1. bare α-quartz SiO2(0001), closed by siloxane bridges, etch step (*O)2SiF2 + HF(g) + NH3(g) → (*O)SiF3 + *OH + NH3(g) (HF breaking the Si-O back bond, with NH3 as the proton's relay; once the site has reacted with 2 HF), 1.44 nm² cell: RPBE//r2SCAN+rVV10 (remark: not checked against measurements) E_coads (both molecules before reaction, negative when bound) -0.45 eV, E_rxn (non-interacting products minus non-interacting reactants) -0.10 eV, ΔE_rxn (separated reactants → separated products, best site found) -0.39 eV, relative energy of the adsorbed product state (separated reactants = 0) -0.51 eV
2. a-SiO2 with OH:Si = 1:6 (Si36O75H6 cell), one Cl2 molecule, energetically preferred site in one glass model, centered 2.83 Å from the nearest atom of the unperturbed network, closest approach Cl–O at 2.58 Å: PBE0-D3(BJ) on r2SCAN+rVV10 geometries (remark: not checked against measurements; the glass is a bond-switching model) gas insertion energy E_ins (w.r.t. the free gas, negative for binding) -0.32 eV
3. initially bare Ge(100), with buckled dimers (p(2×2)), then modified (added HF: 3.1 per nm²), recoil ejection of H from the surface, kick along the outward normal to the H atom, which has 1 H-Ge bond to the surface and lies 0.12 Å below the highest atom, 1.28 nm² cell at 0 K: RPBE on r2SCAN geometries (remark: the same calculation in r2SCAN missed its lab check on differences between elements' cohesive energies) energy to remove a neutral H atom to infinity without relaxation 2.93 eV
4. amorphous In-Ga-Zn-O (In:Ga:Zn = 1:2:1), H atom (no metal; nearest O at 2.44 and 2.65 Å; H at 0.748 Å) at an O vacancy with two H 2.4 and 2.7 Å away (charge +1; as H2; the missing O was bonded to 1 In, 1 Ga and 1 Zn; the metals nearest to the vacant site are Ga at 2.0 Å, Zn at 2.0 Å, In at 2.9 Å, Ga at 3.1 Å and Ga at 3.2 Å): HSE06 on r2SCAN geometries (remark: a learned potential made the glass; this form is never the stable one in HSE06) local s spin magnetization inside the PAW sphere 0.010 electrons
5. Co in P6_3/mmc, (30-32) surface plane, unreconstructed stepped surface, (10-11) terraces with closely spaced top two planes, edge termination second lowest in PBEsol energy, with 6-fold coordinated Co as its least coordinated atom: r2SCAN+rVV10 on rescaled PBEsol geometries (remark: not checked against measurements; a single point with large forces left, so relaxing it would change the energy) specific surface energy 3.02 J m-2; vs expt.: Co (phase not stated): mean surface energy 2.282 J/m² (high temperature, printed temperature unit doubtful)
6. Ti2CN in I4_1/amd, lithium diffusing by the vacancy mechanism, alloy with ordered site occupancy, diffusing atom at a Ti lattice site, forming a pair with a missing Ti atom: r²SCAN (remark: this method missed its lab check) diffusion activation energy at constant vacancy concentration 3.83 eV
7. reaction TiCpCl3* → TiCl3* + (Cp)* on Al-terminated γ-TiAl(110) precovered with 3.7 CH3CH(CH2)CH3 per nm², 1.37 nm² surface supercell: harmonic transition-state theory on optB88-vdW//rev-vdW-DF2 (remark: the same calculation in rev-vdW-DF2 missed its lab check on clean surfaces' barriers; the surface itself rearranges; the layer rearranges into a higher form than its reference, and a lower one may exist; may include a further rebuilding of the surface; no saddle, and the path may rise further; may be too fast, as any rise to the separated fragments isn't counted) decadic logarithm of the forward rate coefficient in s⁻¹ at 200 °C -6.2, decadic logarithm of the forward rate coefficient in s⁻¹ at 300 °C -3.1, decadic logarithm of the forward rate coefficient in s⁻¹ at 400 °C -0.9, log10 of the reactive sticking probability at 300 °C, assuming no blocking by the layer -14.2
8. amorphous InZnO_x (In/Zn = 1/1), In atom (bonded to 6 O; 3.47 Å from the defect) at interstitial H (charge -1; as a hydroxyl; nearest metals In at 2.6 Å, In at 2.7 Å, In at 3.2 Å, In at 3.2 Å and In at 3.4 Å): HSE06 on r2SCAN geometries (remark: such values missed their lab check, which had only other elements; a learned potential made the glass; it may ionize in a larger cell; metals trap two of the electrons, and in HSE06 such forms are almost never as stable as charge +1) quadrupole coupling constant C_Q of ¹¹⁵In -180 MHz
9. coherent, periodic (110) multilayer of perovskite-phase SrTiO3 and SrZrO3, 2/2 cation-layer stacking, stress-free Pc structure: GGA-PBEsol (remark: not checked against measurements) lowest optical phonon frequency at q = 0 (80-atom cell, no non-analytic correction) 64 1/cm, highest zone-centre optical phonon frequency in the 80-atom cell without LO-TO splitting 807 1/cm
10. rock salt TiN, sulfur incorporated on the titanium sublattice: GGA-PBEsol (remark: not checked against measurements) lowest eigenvalue of the elastic dipole tensor (positive for lattice expansion) 3.2 eV, second-largest principal component of the elastic dipole tensor (positive if the defect expands the lattice) 3.2 eV, maximum eigenvalue of the elastic dipole tensor P_ij (positive = expansive) 7.1 eV
11. ordered Hf0.5Zr0.5O2 in Pc, nitrogen incorporated on the oxygen sublattice paired with tantalum incorporated on the hafnium sublattice, polar orthorhombic phase, Hf and Zr in alternate (001) planes, charge -1, spin 1/2, on the O site with 2 Hf and 2 Zr at a mean 2.19 Å, about C1 symmetry, nucleus: Zr with 6 O at 2.07 to 2.28 Å and 1 N at 2.09 Å, 3.42 Å from the atom with the most spin: DD-PBE0 on HSE06 geometries (remark: not checked against measurements) e²qQ/h (⁹¹Zr) 28.6 MHz
12. vanadium-doped 2H-MoTe2 (P63/mmc) at a doping level of 2.6×10²⁰ atoms/cm³ (2% Mo-site substitution), neutral dopants periodically arranged in the layered bulk, cell fixed to the undoped r2SCAN+rVV10 one, spin-orbit interaction omitted: r2SCAN on r2SCAN+rVV10 geometries (remark: not checked against measurements; the sampled k-points may miss some valleys) valence band maximum relative to the Fermi level 0.075 eV, height of the conduction-band minimum (CBM) above the Fermi energy 0.930 eV